First-principles data

ZrMo3Te8 (space group Pm, no. 6), substitutional In impurity at the Mo site (In_Mo) (site 2 of 3), on 1 of 6 sublattice sites | rVV10 | substitution energy: 1.24 eV
YCuZnP2 (space group P3m1, no. 156), substitutional Hf impurity at the Y site (Hf_Y), on 1 of 6 sublattice sites | PET-OMat-S (machine-learned potential) | substitution energy: 1.41 eV
Na3AgIn2 (space group Fd-3m, no. 227), substitutional Mg impurity at the Ag site (Mg_Ag), on 1 of 4 sublattice sites | AM05 (remark: doubtful: it includes the strain energy of another functional's geometry) | substitution energy: 0.08 eV
Cu2Sb (space group P4/nmm), Co substituting for Cu (12-fold site), under -1.5% of biaxial strain in the (001) plane, 1 in 16 | PET-OMat-S (machine-learned potential) | substitution energy: 0.03 eV